[DFT-r2SCAN] non-crystalline Ga-Zn oxide of metal composition Ga:Zn = 2:1, Ga atom (bonded to 5 O at 1.84 to 2.05 Å), melt-quench model no. 5, without defects (remark: such values missed their lab check; a learned potential made the glass): quadrupole interaction constant C_Q of the ⁷¹Ga nucleus = -20.7 MHz, EFG asymmetry parameter η = 0.55
[DFT-r2SCAN] cubic SrTiO3 [Pm-3m], Ga on Ti's site: off-center distance of the Ga dopant, charge state +1 = 0.16 Å
[HSE06 on r²SCAN geometries] non-crystalline In-Zn oxide of metal composition In:Zn = 1:1, O atom (bonded to 4 Zn; 3.49 Å from the defect) at an O vacancy (charge +2; the missing O was bonded to 1 In and 2 Zn; nearest metals Zn at 2.0 Å, In at 2.1 Å, Zn at 2.4 Å, Zn at 3.4 Å and Zn at 3.4 Å) (remark: such values missed their lab check; a learned potential made the glass; includes a lasting rearrangement of the glass): C_Q(¹⁷O) = -1.85 MHz
[harmonic transition-state theory on r²SCAN+rVV10//rev-vdW-DF2] dissociation of adsorbed SiH₃N(CH₃)₂ into adsorbed N(CH₃)₂ and SiH₃ on the Si-terminated TaSi₂(101̄2) surface precovered with 11.8 silicon atoms per nm², slab cell with a surface area of 1.53 nm² (remark: the same calculation in rev-vdW-DF2 missed its lab check on clean surfaces' barriers): log₁₀ of the forward rate constant kf (s⁻¹) at 200 °C = 7.3, log₁₀ of the forward rate constant kf (s⁻¹) at 300 °C = 8.1, log₁₀ of the forward rate constant kf (s⁻¹) at 400 °C = 8.8, log10 of the site-normalized backward rate constant in s⁻¹ at unit coverages, 300 °C = -0.4, log10 of the reaction probability per gas-surface collision at 300 °C = -0.1